{"compound": "FeMnBiSrO6", "space_group": "#146", "system": "(11-20) facet, top layer O, then O and O, from the bulk band edges", "method": "HSE06", "CBM depth below vacuum [eV]": 4.5}